First-principles data

Q: What does PBEsol+D3(BJ) give for zinc-blende cadmium telluride [F-43m, #216]?
A: The calculated direct gap Eg,dir is 0.671 eV.
In experiments on it, the band gap is 1.45 eV (bulk).